Calculated properties

According to SCAN+rVV10, Sc3Hf2ZrNi6 in C2/m, no. 12 (remark: doubtful: it includes the strain energy of another functional's geometry) has a formation energy of -0.48 eV/atom.
According to rMS-RPBEl, Cu7Al in Fm-3m, no. 225 has a formation energy of -0.11 eV/atom.